DD-RSH-CAM run on tetragonal ordered Ge0.25Si0.75 (space group P-4m2), titanium atom occupying a germanium lattice site (Ti(Ge)), ordered phase of the alloy finished: Δr(Ti) from the lattice site, q = 0 = 0.07 Å, nearest-neighbour distance dNN of Ti (neighbour: Si), charge -1 = 2.50 Å, Δr(Ti) from the lattice site, q = -1 = 0.05 Å
rev-vdW-DF2 with spin-orbit coupling run on AbBcBbA BcCaCcB-stacked bilayer WSi2N4 with parallel layer orientation, layers pressed together at 8 GPa, registry given from bottom to top, anions as capital letters (remark: not checked against measurements) finished: site-averaged interlayer electrostatic potential difference φ_upper − φ_lower = 358.3 mV
r2SCAN+rVV10 run on wurtzite AlN with In on 8.33% of the cation sites and Gd on 8.33% of the cation sites, stress-free, one quasi-random Al40In4Gd4N48 cell finished: static dielectric constant perpendicular to c at fixed strain = 8.91, c-axis static dielectric constant, strain-clamped = 10.50
ωB97M-V/C-PCM//B3LYP-D4 run on splitting of the silicon–nitrogen bond of Si(NH2)2-NH in the Si(NH2)2NH(SiH2NH)3 ring, a molecular model of silicon nitride, on reaction with HF2⁻ in water, extra explicit waters: 3, etchant: 1 M, mechanism: associative, path: alternative to the lowest found (remark: this method missed its lab check; ωB97M-V's Si-N barriers are far below those from measured etch rates) finished: Δ‡G at 25 °C (greatest increase from the reactants or any preceding local minimum) = 71.2 kJ/mol
r2SCAN with semicore states run on amorphous In-Ga-Zn oxide (In:Ga:Zn = 1:2:1), O atom (bonded to 3 Ga at 1.82 to 2.08 Å), defect-free, quenched sample 6 (remark: such values missed their lab check; a learned potential made the glass) finished: nuclear quadrupole coupling constant C_Q of ¹⁷O = 5.17 MHz
transition-state theory on RPBE with r2SCAN+rVV10's prefactor run on single cobalt adatom on copper (110) subjected to 1.5% in-plane biaxial compression (remark: not checked against measurements; the prefactor is assumed, and may be tenfold off) finished: kex per path, adatom ↔ surface atom (T = 25 °C) = 1.3e+08 s⁻¹, kex per path, adatom ↔ surface atom (T = 100 °C) = 9.9e+08 s⁻¹, kex per path, adatom ↔ surface atom (T = 250 °C) = 9.9e+09 s⁻¹, kex per path, adatom ↔ surface atom (T = 400 °C) = 3.5e+10 s⁻¹
RPBE at r2SCAN's lattice run on polar orthorhombic hafnium oxide (space group Pca21), hydrogen–scandium defect pair (H(i)–Sc(Hf)), charge 0, C1 symmetry, local vibrational mode: the 2nd highest of 3, a bend or wag of H across its bond to O finished: harm. freq. = 868 cm^-1
r2SCAN meta-GGA run on antiferrodistortive strontium titanate, platinum atom occupying a titanium lattice site (Pt(Ti)), N↑ − N↓ equivalent to 1 μB at q = +1 and 0 μB at q = 0 (remark: depends on the cell's size; may include a distortion of the host itself; from an extrapolated curve; such barriers missed their lab check, and real ones can be far lower) finished: Marcus-theory energy barrier to electron capture, initial charge +1 = 0.77 eV, classical hole capture barrier at charge 0 from the configuration coordinate diagram = 0.08 eV, non-radiative hole-capture barrier by Marcus theory, starting from charge state 0 = 0.08 eV
DD-RSH-CAM run on ferroelectric lithium niobate, manganese atom occupying a lithium lattice site (Mn(Li)) (remark: less sure for a partly filled d or f shell; a charge may not be stable; the carriers may be the host's own; this method missed its lab check) finished: transition level ε(+5/+4) measured from the VBM = 1.40 eV, transition level ε(+5/+4) measured down from the CBM = 4.79 eV, transition level ε(+4/+3) measured from the VBM = 1.47 eV, transition level ε(+4/+3) measured down from the CBM = 4.73 eV
HSE06-D3(BJ)//r2SCAN+rVV10 run on clean Ge(001)-2x1, reaction GeH4(g) → GeH3* + H* (dissociative adsorption; GeH3 goes to the B atom and H to the Ge atom) at the two atoms of one dimer (bare Ge and bare B), in-plane supercell area 2.56 nm² (remark: not checked against measurements) finished: pre-reaction adsorption energy, negative when bound = -0.47 eV, best-site reaction energy, separated reactants to product (best of the sites found) = -2.04 eV
PBEsol ΔSCF on r2SCAN+rVV10 geometries run on pristine GaAs(110), O atom (bonded to 3 Ga of the surface) of reacted N2O (split into N2 (with no bond to the surface) and O (on Ga)), coverage = 0.74/nm2 (remark: its lab check passed, but had no case like this; other products may be lower) finished: O 1s core-level binding energy (CLBE, from the surface's pre-adsorption vacuum level, aligned to one measured peak) = 535.17 eV
r2SCAN+rVV10 run on polar orthorhombic (Pca21) HfO2 with Ho on 6.25% of the cation sites and compensating vacancies on 1.56% of the O sites, stress-free, one quasi-random Hf30Ho2O63 cell finished: effective coordination number of holmium = 6.4, mean bond length of holmium atoms = 2.255 Å, effective coordination number of hafnium = 6.7, mean bond length of hafnium atoms = 2.129 Å, effective coordination number of oxygen = 3.4, mean bond length of oxygen atoms = 2.133 Å
r2SCAN+rVV10 + transition-state theory with a kT/h prefactor run on vacant oxygen site near the boundary between amorphous SiO2 and the (-201) face of β-phase Ga2O3, 6.1 Å into the β-Ga2O3 from interface 1, total charge 0, reaction: the O vacancy + H2 → 2 H on its cations (remark: one path at one site in one model; the H2 is bound to the site; not checked against measurements) finished: log10 kr (s⁻¹, ZPE-corrected, T = 125 °C) = -7.3, log10 kr (s⁻¹, ZPE-corrected, T = 400 °C) = 1.2
r2SCAN meta-GGA run on W replacing Si at the (131) twin boundary of C54-type TiSi2, solute loading 2.74 atoms nm⁻², a the shortest axis, c the longest finished: shortest W–Si interatomic distance = 2.47 Å, shortest W–Ti interatomic distance = 2.76 Å, Bader charge of the W solute = -0.07 e, normal expansion relative to the clean grain boundary = 0.13 Å
r2SCAN meta-GGA run on hexagonal La2O3 (space group P-3m1), N on O's site next to Si on La's site, charge -2, on the O site with 6 La at 2.73 Å (remark: such values missed their lab check) finished: mean initial-state O 1s binding energy shift of 2 atoms at 1.9 Å from the defect centre, relative to the pristine crystal = 0.18 eV, O 1s binding energy shift relative to defect-free bulk in the initial-state approximation (single atom 3.5 Å from the defect centre) = -0.51 eV, O 1s binding energy shift relative to defect-free bulk in the initial-state approximation (single atom 3.6 Å from the defect centre) = -0.51 eV, initial-state ΔEB(O 1s), defective minus perfect crystal, for a single atom 3.8 Å from the defect centre (lower signed value of 2 site types there) = -0.58 eV, initial-state O 1s core-level shift (CLS, binding-energy scale) from pristine bulk for one atom in the shell 3.8 Å from the defect center, higher in value of the shell's 2 site classes = -0.25 eV, O 1s binding energy shift relative to defect-free bulk in the initial-state approximation (single atom 4.2 Å from the defect centre) = -0.47 eV
HSE06 ΔSCF run on amorphous SiO2 with an orthorhombic Hf0.5Zr0.5O2(100) overlayer, Zr atom (bonded to 6 O at 2.07 to 2.28 Å; 2.2 Å from the defect's centre; 4.0 Å into the orthorhombic Hf0.5Zr0.5O2 from the interface) at an O vacancy (charge +1; spin moment 1 μB; 4.5 Å into the orthorhombic Hf0.5Zr0.5O2 from the interface) in a stack (remark: atoms' shifts narrowly missed their lab check; one small model of the interface; the alloy is an ordered stand-in; the mean of any spin-split line; includes a move of the unpaired electrons, which photoemission may not show) finished: Zr 3d core-level shift relative to the same atom in the defect-free structure = -0.75 eV
PBEsol on HSE06 geometries run on ordered Hf0.5Zr0.5O2 (space group Pc), gallium–aluminum defect pair (Ga(Hf)–Al(Hf)), polar orthorhombic phase, Hf and Zr in alternate (001) planes, charge -1, spin 1/2, about C1 symmetry, nucleus: Hf with 7 O at 2.05 to 2.30 Å, 3.59 Å from the atom with the most spin (remark: this charge is never the stable one; the isotropic part lacks core polarization) finished: A_iso(¹⁷⁷Hf) = -9.05 MHz, dipolar ¹⁷⁷Hf hyperfine coupling constant T (A∥ = a_iso + 2T) = 0.53 MHz
LAK on r2SCAN geometries run on amorphous In-Ga-Zn oxide (In:Ga:Zn = 1:4:1), Zn atom (bonded to 4 O at 1.90 to 2.19 Å), defect-free, quenched sample 7 (remark: such values missed their lab check; a learned potential made the glass) finished: C_Q(⁶⁷Zn) = 38.1 MHz
HSE06 hybrid DFT run on near-interface V_Ga at Al2O3/Ga-terminated GaAs(001), site 0.8 Å inside GaAs from interface 1, where the upper (001) face of GaAs, terminated by cations, meets Al2O3, with 2 As and 2 O nearest neighbours (remark: one site in one model) finished: total spin moment in charge state -1 = 0.00 μB, smallest O-As spacing across the vacancy for defect charge -1 = 1.80 Å
DD-PBE0 on HSE06 geometries run on α-Al2O3 (space group R-3c), Ca on Al's site next to interstitial H, charge +1, spin 1/2, about C1 symmetry, nucleus: Ca with 7 O at 2.08 to 2.89 Å and 1 H at 2.15 Å, part of the defect, 3.99 Å from the atom with the most spin finished: CQ(⁴³Ca) = -5.73 MHz, spin density integrated over the atom's Voronoi cell = 0.015 electrons
ωB97M-V/SMD//B3LYP-D4 run on aqueous silicon–hydrogen bond oxidation in the SiH(SiH3)F–H cluster model of Si with HO2⁻ as the oxidant, 3 extra explicit H2O, [etchant] = 1 M, multistep oxidation pathway (remark: this method missed its lab check; probably too high, as this functional overestimates saddles with a long O-O bond) finished: Gibbs free energy of TS2 (H–O formation, Si–H and O–O cleavage, H transfer) relative to the separated reactants at 25 °C = 38.9 kJ/mol
B3LYP-D4/C-PCM with 12 explicit outer waters run on aqueous [Hg(C3H2O4)2(H2O)2]²⁻, trigonal bipyramidal, singlet, ligand bound by 3 carboxyl O; ligand, in any protonation state: malonate finished: avg. d(Hg–O_carboxyl) = 2.272 Å, average Hg–OH₂ bond length = 2.531 Å, number of hydrogen bonds accepted from the solute by outer-shell water molecules = 3, number of solute–outer water hydrogen bonds with the solute as acceptor = 10
HSE06 on r2SCAN geometries run on a-InGaO (In:Ga = 1:2), O atom (bonded to 1 In and 2 Ga; 2.26 Å from the defect) at interstitial H (charge -1; as a hydroxyl; nearest metals Ga at 2.4 Å, In at 2.8 Å, Ga at 2.9 Å, Ga at 3.1 Å and Ga at 3.4 Å) (remark: such values missed their lab check; a learned potential made the glass; metals trap two of the electrons, and in HSE06 such forms are almost never as stable as charge +1) finished: nuclear quadrupole coupling constant C_Q of ¹⁷O = 5.44 MHz
G0W0@ωB97X-D3(BJ)//ωB97X-D3(BJ) run on gaseous WOCl4(PMe3), name: tetrachlorooxo(trimethylphosphine)tungsten (remark: not checked against measurements) finished: binding energy of the occupied level numbered 25 from the HOMO, degenerate sets counted once = 23.4 eV, binding energy of the occupied level numbered 26 from the HOMO, degenerate sets counted once = 24.5 eV, binding energy of the occupied level numbered 27 from the HOMO, degenerate sets counted once = 24.9 eV, binding energy of the occupied level numbered 28 from the HOMO, degenerate sets counted once = 25.3 eV, binding energy of the occupied level numbered 29 from the HOMO, degenerate sets counted once = 28.8 eV
TASK run on C substituting for O near the a-Al2O3/a-In3GaZn2O8 interface, at a depth of 5.3 Å in amorphous In3GaZn2O8 from interface 1 (remark: one site in one model; shallow levels aren't counted; includes a wider rearrangement of the stack) finished: q(EF = E_VBM), a-In3GaZn2O8 = 6 e, most stable charge state when EF lies at the CBM of a-In3GaZn2O8 = 4 e
r2SCAN meta-GGA run on diffusion of the pair of substitutional Mg and a vacancy on Si sites along the (110) twin boundary in MnP-type NiSi (remark: not checked against measurements) finished: segregation energy of the defect from the NiSi lattice interior (negative = trapped at the boundary) = -1.19 eV
HISS run on diamond cubic Si (space group Fd-3m), C on Si's site next to interstitial Na, net spin 0 μB at charge +1 and 1 μB at charge 0 (remark: one charge is never the lowest (negative U); the pair isn't bound at some charges; one vibration describes it poorly; such barriers missed their lab check, and real ones can be far lower) finished: classical hole capture barrier at charge 0 from the configuration coordinate diagram = 0.05 eV
CCSD(T)//ωB97X-D3(BJ) run on gas-phase dissociative ionization e⁻ + AuMe3(PMe3) → AuMe3 + PMe3⁺ + 2 e⁻ (remark: not checked against measurements) finished: thermodynamic threshold energy at 0 K = 9.70 eV
HSE06 hybrid DFT run on Ga dangling bond with three N back-bonds and added OH near the SiO2 interface on the polar faces of GaN, in the GaN, 0.7 Å away from interface 1 with SiO2, gallium face (0001) (remark: one site in one model; the site was built around H, so may be tight; a lower structure may be missing; its depth differs with its charge; not checked against measurements) finished: binding energy (positive if bound) relative to a free OH radical, charge +1 before and after = 0.97 eV
HSE06 on r2SCAN geometries run on amorphous Ga-Zn oxide (Ga:Zn = 5:1), O atom (neighbours Ga at 1.85 Å (which has 4 O), Ga at 1.86 Å (3 O), Ga at 1.89 Å (4 O); 2.87 Å from the defect) at an O vacancy holding one H (charge 0; as H on metal; the missing O was bonded to 3 Ga; nearest metals Ga at 1.6 Å, Ga at 1.7 Å, Ga at 2.3 Å, Ga at 3.3 Å and Ga at 3.4 Å) (remark: a learned potential made the glass; this form is never the stable one in HSE06) finished: s contribution to the local spin moment in the PAW sphere = 0.005 electrons, p-projected spin density integrated over the atomic PAW sphere = 0.023 electrons
r2SCAN+rVV10 with HSE06 band edges run on alpha-molybdenum trioxide, boron atom occupying a molybdenum lattice site (B(Mo)) (remark: a further charge may be stable) finished: highest stable charge q = 2 e, minimum stable charge q_min = -3 e
r2SCAN molecular dynamics run on initially bare Ge(100), with buckled dimers (p(2×2)), then modified (added F: 15.6 per nm²), recoil ejection of GeF3 from the surface, kick along the outward normal to the group GeF3 as a whole, which has 1 Ge-Ge bond to the surface and whose Ge lies 1.12 Å below the highest atom, 1.28 nm² cell at 0 K, one trajectory after a recoil of 3.807 eV finished: force on GeF3 at 24.39 fs (positive back toward the surface) = 2.07 eV/Å, force on GeF3 at 50.54 fs (positive back toward the surface) = 1.87 eV/Å, force on GeF3 at 79.96 fs (positive back toward the surface) = 1.54 eV/Å, force on GeF3 at 125.73 fs (positive back toward the surface) = 0.80 eV/Å, force on GeF3 at 184.57 fs (positive back toward the surface) = 0.16 eV/Å